Simulation summary

According to r2SCAN+D3(BJ), C12H24N2S2 (P-1) has an atomic volume of 8.7 Å3/atom.
According to GGA-PBEsol, Cu1 In1 Sn1 (Fmm2) has an enthalpy of formation of -0.03 eV atom⁻¹.
At the r²SCAN level, ordered Hg0.5Zn0.5O (R-3m) ((10-10) in-plane biaxial strain of -0.8%) (remark: doubtful: a label or description may not fit the structure that was computed) shows a mh* (harmonic average over directions) of 1.185 m₀, a ΔE vs. the undeformed cell of 0.670 meV/atom and a mean in-plane stress (negative in compression) of -1.162 GPa.
According to r²SCAN, Bi1 Lu1 O2 (R-3m) (+1.5% [0001] uniaxial strain) has a mean lateral strain ε_lat of -0.344 %.